| Compound | Symmetry | System | Functional | Remark | Result |
|---|---|---|---|---|---|
| O dangling bond (backed by one Si) with added H near the interface of SiO2 on Si(001) under 1.5% biaxial tension | - | d<sub>int</sub> = 5.4 Å (in a-SiO<sub>2</sub>, from interface #1) | HISS | one site in one model; shallow levels aren't counted; a lower structure may be missing | stable charge across the gap of Si 0.00 e |
| 6-layer MoS<sub>2</sub> with AbA BcB CaC AbA CaC BcB stacking | - | registry given bottom first, anions in caps | optB86b-vdW | not checked against measurements | lattice constant (fixed at the lone layer's) 3.161 Å; electrostatic potential step (vacuum above minus below) -59.4 mV; out-of-plane 2D polarization (positive upward) -0.526 pC/m |
| a-InGaZnO (In:Ga:Zn = 1:2:1) | - | Zn atom (bonded to 4 O; to 3 O without the defect; 2.72 Å from the defect) at an O vacancy holding two H (charge +2; as one H on metal and a hydroxyl; the missing O was bonded to 2 Ga and 1 Zn; nearest metals Ga at 1.7 Å, Zn at 2.1 Å, Ga at 2.9 Å, Ga at 3.1 Å and Zn at 3.3 Å) | HSE06 on r2SCAN geometries | such values missed their lab check; a learned potential made the glass; includes a lasting rearrangement of the glass | quadrupole coupling C_Q of ⁶⁷Zn 36.6 MHz |
| rock-salt MgO | - | Pb<sub>Mg</sub> defect, charge state +2, free-carrier scattering neglected | PBEsol (partly with r2SCAN force constants) + T-matrix and Boltzmann transport | the same calculation in r2SCAN missed its lab check on dopants that give free carriers; the defect's scattering is probably a little low | threshold defect concentration (lowering the lattice thermal conductivity at 300 K by 10%) 1.3e+19 cm⁻³; threshold defect concentration (lowering the lattice thermal conductivity at 300 K by 50%) 2e+20 cm⁻³ |
| o-ZrO<sub>2</sub> (Pca2_1) anion-doped with S on 6.25% of the anion sublattice | - | mechanically free Zr<sub>32</sub>O<sub>60</sub>S<sub>4</sub> cell, single-domain switching by way of Pbcm, oxygen traversing the cation layers | DFT (LDA) | the same calculation in r2SCAN+rVV10 missed its lab check; real films switch at far lower fields | intrinsic coercive field from the path's steepest slope (forward) 9.7 MV/cm; intrinsic coercive field from the path's steepest slope (backward) 9.8 MV/cm |
| the aqueous cleavage of the Si-C bond of Si(OH)3-CH3 (a cluster model of a low-k organosilicate) by F⁻ | - | no further explicit waters, etchant at 1 mol/L, associative path | ωB97M-V/SMD//B3LYP-D4 | this method missed its lab check; the change with temperature is unreliable; B3LYP-D4 and ωB97M-V disagree, so the saddle may be misplaced; with so few waters the barrier may be far off | Gibbs energy barrier at 80 °C (largest rise from the reactants or any minimum reached first) 113.6 kJ/mol; log10 of the Eyring rate per bond in s⁻¹ (80 °C, 1 mol/L of etchant) -3.9 |
| β-Ga<sub>2</sub>O<sub>3</sub> | - | S<sub>O</sub> defect, O site type: 3 × Ga at mean 1.91 Å, spin polarization 1 μB at q = +1 and 0 μB at q = 0 | DD-r2SCAN + one-dimensional multiphonon theory with HSE06 coupling | one charge is never the lowest (negative U); the host also self-traps holes; such values missed their lab check badly, and real capture can be far faster | direct multiphonon capture cross-section at 300 K (hole capture at charge 0) 4.2e-16 cm² |
| dissociation of adsorbed MoOF<sub>4</sub> into adsorbed MoOF<sub>3</sub> and F on CH<sub>3</sub>-precovered Mo(110) (7.1 CH<sub>3</sub> per nm²) | - | surface cell area 1.12 nm² | RPBE//rev-vdW-DF2 | the barrier may be too high, as the path starts above the reactants' lowest state; the layer rearranges into a higher form than its reference, and a lower one may exist; any barrier to entering the layer is left out | energy of the transition state relative to the gas-phase reactant 1.04 eV |
| amorphous Al2O3 with 7.2 F per nm² | - | ligand transfer F* + AlCl2(CH3) → Cl* + AlFCl(CH3), which hands Cl to a top Al atom (originally bonded to 2 O and 2 F), 1.11 nm² cell | r2SCAN+rVV10 | one patch of a glass that a learned potential made; the surface is metastable, as it has a lower form | Bader charge of the reacting F atom at the transition state -0.93 e; Bader charge of the reacting Cl atom at the transition state -0.82 e |
| quartz (SiO<sub>2</sub>) | #154 | B<sub>i</sub> defect, total magnetic moment 0 μB for q = +1 and 1 μB for q = 0, metastable configuration at q = +1 | DD-r2SCAN + one-dimensional multiphonon theory with HSE06 coupling | one charge is never the lowest (negative U); from an extrapolated curve; other routes probably dominate; such values missed their lab check badly, and real capture can be far faster | direct multiphonon capture cross-section at 300 K (electron capture at charge +1) 1.3e-22 cm² |
| amorphous In-Zn oxide (In:Zn = 2:1) | - | O atom (neighbours Zn at 1.98 Å (which has 3 O), Zn at 2.09 Å (5 O), In at 2.20 Å (6 O), In at 2.23 Å (5 O); 2.45 Å from the defect) at an O vacancy (charge 0; the missing O was bonded to 3 In and 1 Zn; nearest metals In at 1.7 Å, Zn at 1.8 Å, In at 2.2 Å, In at 3.0 Å and In at 3.3 Å), 1 eV broadening, energy scale calibrated to ZnO's measured peak | r2SCAN with a full core hole | not checked against measurements; a learned potential made the glass; it may ionize in a larger cell | peak cross-section of the O K-edge absorption (1st of 3 peaks) 0.79 Mb; peak cross-section of the O K-edge absorption (2nd of 3 peaks) 0.85 Mb; peak cross-section of the O K-edge absorption (3rd of 3 peaks) 0.84 Mb |
| amorphous In-Ga oxide (In:Ga = 2:1) | - | O atom (neighbours Ga at 1.82 Å (which has 4 O), In at 2.09 Å (6 O), In at 2.16 Å (4 O); 3.12 Å from the defect) at an O vacancy (charge +1; the missing O was bonded to 2 In and 1 Ga; nearest metals In at 2.0 Å, Ga at 2.0 Å, In at 2.0 Å, In at 3.5 Å and In at 3.9 Å) | HSE06 on r2SCAN geometries | a learned potential made the glass; the structure isn't a minimum in HSE06; it may ionize in a larger cell; this form is never the stable one in HSE06 | net s spin on the atom (in its PAW sphere) 0.009 electrons; net p spin on the atom (in its PAW sphere) 0.041 electrons |